Calculated properties

rutile tin dioxide, Ru(Sn), charge +1, spin 3/2, about D2h symmetry, nucleus: Sn with 6 O at 2.06 to 2.13 Å, 3.74 Å from the atom with the most spin, mean of 4 alike by HSE06 (remark: the isotropic part lacks core polarization) → principal ¹¹⁹Sn hyperfine value (smallest in size) -7.90 MHz, principal ¹¹⁹Sn hyperfine value (middle in size) -8.11 MHz, principal ¹¹⁹Sn hyperfine value (largest in size) -11.9 MHz